Simulation summary

harmonic transition-state theory on RPBE//rev-vdW-DF2 predicts that the RuCl₂(CO)₃* + Si* → RuCl(CO)₃* + SiCl* step on the (0001) surface of Ru (remark: only an estimate, as no saddle converged; further bonds break past the saddle) has a log10 of the forward rate constant in site⁻¹ s⁻¹ at 200 °C and unit coverages of 5.2, a log10 of the forward rate constant in site⁻¹ s⁻¹ at 300 °C and unit coverages of 6.4, a log10 of the forward rate constant in site⁻¹ s⁻¹ at 400 °C and unit coverages of 7.2 and a log10 kb (s⁻¹ per site, unit coverages) at 300 °C of 1.2.
harmonic transition-state theory on rev-vdW-DF2 predicts that the CH₂CHC* + O* → CHCHC* + OH* step on the (111) surface of Rh (remark: this method missed its lab check on barriers) has a log10 of the forward rate constant in site⁻¹ s⁻¹ at 200 °C and unit coverages of 0.2, a log10 of the forward rate constant in site⁻¹ s⁻¹ at 300 °C and unit coverages of 2.5, a log10 of the forward rate constant in site⁻¹ s⁻¹ at 400 °C and unit coverages of 4.1 and a log10 kb (s⁻¹ per site, unit coverages) at 300 °C of 4.6.
harmonic transition-state theory on optB88-vdW//rev-vdW-DF2 gives the reaction Rh(acac)2* + H* → Rh(acac)* + Hacac* on Al/Rh-terminated RhAl(110) (Hacac: acetylacetone (enol), acac: acetylacetonate) (remark: the same calculation in rev-vdW-DF2 missed its lab check on barriers; the barrier may be far too high, as the path may not begin at the reactant's lowest pose; only an estimate, as no saddle converged) a log10 of the forward rate constant in site⁻¹ s⁻¹ at 200 °C and unit coverages of -1.7, a log10 of the forward rate constant in site⁻¹ s⁻¹ at 300 °C and unit coverages of 1.0, a log10 of the forward rate constant in site⁻¹ s⁻¹ at 400 °C and unit coverages of 2.8 and a log10 kb (s⁻¹ per site, unit coverages) at 300 °C of 2.3.
harmonic transition-state theory on rev-vdW-DF2 predicts that CHOH* → COH* + H* on W(110) (remark: this method missed its lab check on barriers) has a lg(k_fwd/s⁻¹) at 200 °C of 11.6, a lg(k_fwd/s⁻¹) at 300 °C of 11.9, a lg(k_fwd/s⁻¹) at 400 °C of 12.1 and a log10 kb (s⁻¹ per site, unit coverages) at 300 °C of 3.3.
harmonic transition-state theory on optB88-vdW//rev-vdW-DF2 gives the reaction Ni(CH2CHCH2)2* → Ni(CH2CHCH2)(CH2CHCH)* + H* on Ni/Si-terminated NiSi(111) (remark: the same calculation in rev-vdW-DF2 missed its lab check on barriers) a lg(k_fwd/s⁻¹) at 200 °C of 1.9, a lg(k_fwd/s⁻¹) at 300 °C of 3.8, a lg(k_fwd/s⁻¹) at 400 °C of 5.2, a log10 kb (s⁻¹ per site, unit coverages) at 300 °C of -3.4 and a log10 of the reaction probability per gas-surface collision at 300 °C of 0.0.
harmonic transition-state theory on rev-vdW-DF2 gives TiCl₂(ads) → TiCl(ads) + Cl(ads) on Si-terminated C54-phase TiSi₂(111) (remark: this method missed its lab check on barriers) a lg(k_fwd/s⁻¹) at 200 °C of 8.0, a lg(k_fwd/s⁻¹) at 300 °C of 8.8, a lg(k_fwd/s⁻¹) at 400 °C of 9.3 and a log10 kb (s⁻¹ per site, unit coverages) at 300 °C of 10.3.
harmonic transition-state theory on optB88-vdW//rev-vdW-DF2 gives the reaction C2H6* → C2H5* + H* on Al-terminated Al3Ti(110) (remark: the same calculation in rev-vdW-DF2 missed its lab check on barriers) a lg(k_fwd/s⁻¹) at 200 °C of -4.5, a lg(k_fwd/s⁻¹) at 300 °C of -1.8, a lg(k_fwd/s⁻¹) at 400 °C of 0.2, a log10 kb (s⁻¹ per site, unit coverages) at 300 °C of 3.4 and a log10 of the reaction probability per gas-surface collision at 300 °C of -13.5.
harmonic transition-state theory on RPBE//rev-vdW-DF2 gives H₂(a) → 2 H(a) over Ir(111) (remark: a stray imaginary mode, so a lower structure may lie near; the saddle is mainly another motion than the bond's breaking) a lg(k_fwd/s⁻¹) at 200 °C of 9.6, a lg(k_fwd/s⁻¹) at 300 °C of 9.9, a lg(k_fwd/s⁻¹) at 400 °C of 10.1, a log10 kb (s⁻¹ per site, unit coverages) at 300 °C of 6.7 and a log10 of the reaction probability per gas-surface collision at 300 °C of -1.7.
harmonic transition-state theory on RPBE//rev-vdW-DF2 gives the reaction Mo(CH2CHCH2)Cp(CO)2* → Mo(CH2CHCH2)Cp(CO)* + CO* on Mo(110) precovered with 1.7 (Cp) per nm² (supercell area of 1.75 nm²) (remark: an adsorbed state may be short-lived; may be too fast, as any rise to the separated fragments isn't counted) a lg(k_fwd/s⁻¹) at 200 °C of 7.6, a lg(k_fwd/s⁻¹) at 300 °C of 8.5 and a lg(k_fwd/s⁻¹) at 400 °C of 9.1.
harmonic transition-state theory on r2SCAN+rVV10//rev-vdW-DF2 predicts that loss of one H atom from adsorbed CH₃CNCH₂ to the surface, forming CH₂CNCH₂* and H*, on Al-terminated CuAl₂(001) (θ phase) (remark: the same calculation in rev-vdW-DF2 missed its lab check on barriers) has a lg(k_fwd/s⁻¹) at 200 °C of 0.2, a lg(k_fwd/s⁻¹) at 300 °C of 2.4 and a lg(k_fwd/s⁻¹) at 400 °C of 3.9.
harmonic transition-state theory on optB88-vdW//rev-vdW-DF2 predicts that the reaction Ni(dmap)2* + O* → Ni(CH3N(CH3)CH2C(CH3)O)(dmap)* + OH* on Ni(111) (dmap: 1-dimethylamino-2-propoxide) (remark: the same calculation in rev-vdW-DF2 missed its lab check on barriers) has a log10 of the forward rate constant in site⁻¹ s⁻¹ at 200 °C and unit coverages of 0.8, a log10 of the forward rate constant in site⁻¹ s⁻¹ at 300 °C and unit coverages of 3.1, a log10 of the forward rate constant in site⁻¹ s⁻¹ at 400 °C and unit coverages of 4.7 and a log10 kb (s⁻¹ per site, unit coverages) at 300 °C of 3.9.
harmonic transition-state theory on optB88-vdW//rev-vdW-DF2 gives the reaction NH2* → NH* + H* on Si-terminated NbSi2(10-12) (remark: the same calculation in rev-vdW-DF2 missed its lab check on barriers; the surface itself rearranges) a lg(k_fwd/s⁻¹) at 200 °C of 1.3, a lg(k_fwd/s⁻¹) at 300 °C of 3.4, a lg(k_fwd/s⁻¹) at 400 °C of 4.8 and a log10 kb (s⁻¹ per site, unit coverages) at 300 °C of 0.0.